{"formula": "gaseous Mo(C6H6)⁻", "case": "doublet, anion of: (benzene)molybdenum", "xc": "ωB97M-V//ωB97X-D3(BJ)", "ΔE_elec (quartet − doublet) [eV]": 0.35}